Computed values

formula & space group & system & theory & r_min(S–C), charge state q = +2 [Å] & off-center distance of the S dopant, charge state +2 [Å] & r_min(S–C), charge state q = +1 [Å] & off-center distance of the S dopant, charge state +1 [Å] & r_min(S–C), charge state q = 0 [Å] & off-center distance of the S dopant, charge state 0 [Å] \\
\hline
carbon & Fd-3m, cubic & sulfur at a substitutional site & DD-RSH-CAM & 1.70 & 0.00 & 1.70 & 0.09 & 1.71 & 0.22 \\